DFT results

Crystal & Space group & System & Theory & Remark & Result \\
\hline
Cu1 Ni1 S4 & C2/c & two-dimensional crystal, thickness 1 layer & HISS & doubtful: the k-points may have missed a band edge, or a crossing of bands & calculated band gap E$_{g}$ 0.21 eV \\
Hg2 Se4 Te1 Zn3 & Imm2 & - & MACE-MPA-0 (machine-learned potential) & - & lowest zone-center optical phonon frequency (negative if imaginary) 11.13 cm-1 \\
SrRhF6 & R-3m & - & GGA-PBEsol & - & density of states within about 0.4 eV of the Fermi energy 0.626 states/eV per atom; spin polarization near the Fermi level -57.43 %; max. atomic spin moment m$_{s}$ 0.572 μB \\
O5 Ru1 W1 & Amm2 & Se$_\text{O}$ defect (next to 2 Ru and 1 W), 1/20 substitution & GGA-PBEsol & doubtful: the cells may differ in a second way, such as a distortion that only some of them made, so their differences needn't come from the stated change & density of states within about 0.4 eV of the Fermi energy 0.253 states/eV per atom \\
Ga8PAs7 & R3 & Al substituting for Ga (site 2 of 4), 1 in 16 & r²SCAN & - & length of lattice vector a 9.794 Å; cell parameter along the c axis 12.01 Å; ⟨d$_{NN}$⟩ (dopant site, 4-fold coordination) 2.485 Å; lattice volume change on a per-atom basis 0.027 % \\
α-Ge$_{3}$N$_{4}$ & - & Cr$_\text{Ge}$ defect (site 2 of 2), 1/12 substitution & GGA-PBEsol & - & net μ$_{spin}$ per cell 2 μB \\
chalcopyrite CdSnAs2 & I-42d & P substituting for As, 1 in 20 & SevenNet-0 (machine-learned potential) & - & substitution energy E$_{sub}$ 0.05 eV \\
Hf3 O12 Pb4 Ti1 & Pm & Sb$_\text{Pb}$ defect (site 3 of 3), 1/8 substitution & r²SCAN+rVV10 & - & substitution energy E$_{sub}$ 1.99 eV \\